First-principles data

We ran MACE-MPA-0 (machine-learned potential) on HfZrNi4Cu6 [Immm] and found that its formation enthalpy is -0.18 eV per atom.
When Ag$_3$SeF$_2$(010) [Immm, orthorhombic] (5.2 Å thick film) is calculated with hybrid DFT (HSE06), the theoretical energy gap is 0.00 eV.
When a neutral Rh vacancy in SrRhGe2Si [I4mm] (45-atom cell) is calculated with DFT (r2SCAN), the electronic density of states near the Fermi level (within about 0.4 eV) is 0.341 states/eV per atom.
When Co$_2$ZrMg(110) [Fm$\bar{3}$m, cubic] (4.3 Å thick film) is calculated with EAM (force field), the surface energy γ is 1.37 J/m².
We ran DFT-PBEsol on Na$_2$Co$_2$CaBa$_3$N$_2$ [Fmmm, orthorhombic] and found that its formation enthalpy is -0.19 eV per atom.
We ran EAM (force field) on the (010) surface of TiCoNi2Al2 [Cmmm] (12.4 Å film) and found that its surface energy γ is 1.08 J/m².
When Al$_2$Cu$_2$Ca [P4/nmm, tetragonal] is calculated with MS-PBEl (remark: doubtful: it includes the strain energy of another functional's geometry), the formation enthalpy is -0.25 eV per atom.
We ran hybrid DFT (HSE06) on Mn substituting for V (site 1 of 2) in V3Cr5 [Cmmm] (1 in 12) and found that its electronic density of states near the Fermi level (within about 0.4 eV) is 0.481 states/eV per atom.
We ran SCAN on PtSi2 [Fm-3m] and found that its mean atomic volume is 15.6 Å3/atom.
We ran DFT (r2SCAN) on RhZr$_4$Ge [I422, tetragonal] and found that its mean atomic volume is 19.8 Å3/atom.
We ran DFT-PBEsol on Fe$_4$TeSe$_3$S$_4$ [Cm, monoclinic] and found that its formation enthalpy is -0.48 eV per atom.
When a (10$\bar{1}$0)-oriented film of Zn$_3$PtY$_3$Si$_2$ (ca. 12 Å thick, in the ordered crystal's own setting, outermost Y sites occupied by Lu) is calculated with AM05, the electronic density of states near the Fermi level (within about 0.2 eV) is 0.467 states/eV per atom.
When a neutral Ge antisite on the Zr site in TiZr$_2$GeO$_8$ [C2/m, monoclinic] (36 atoms per supercell) is calculated with DFT (r2SCAN), the theoretical max. energy gap near E$_F$ is 2.061 eV and the theoretical energy of the lowest unoccupied state relative to the highest occupied state is 2.061 eV.
When a neutral As vacancy defect (4-fold site) in Cd$_2$Mg$_2$CsAs$_3$ [Pmmm, orthorhombic] (32 atoms per supercell) is calculated with DFT (r2SCAN), the average outward relaxation of the first-neighbor shell around the defect is -0.122 Å and the maximum change in position of a host atom is 0.349 Å.
We ran BEEF-vdW on a Ni atom occupying a Pt lattice site in fluorite-type Sn$_2$Pt [Fm$\bar{3}$m, cubic] (1 of 8 replaced) and found that its electronic density of states near the Fermi level (within about 0.4 eV) is 0.414 states/eV per atom.
When Ba$_2$Ca$_2$PBiO [I4mm, tetragonal] is calculated with DFT (LDA), the theoretical max. energy gap near E$_F$ is 0.291 eV and the theoretical energy of the lowest unoccupied state relative to the highest occupied state is 0.291 eV.